Q: What does DFT-PBEsol give for Bi$_{2}$Ba$_{2}$S$_{5}$ [C2/m]?
A: The incompressibility is 52 GPa.

Task: estimate the PET-OMAD-S (machine-learned potential) result for HfPbGe2O8 [C2/m].
Answer: incompressibility 198 GPa

Q: What does MACE-MPA-0 (machine-learned potential) give for BiYSr$_{2}$O$_{6}$ [C2/m]?
A: The incompressibility is 114 GPa.

Q: What does DFT-PBEsol give for TaRh2Ni [P4/mmm]?
A: The incompressibility is 275 GPa.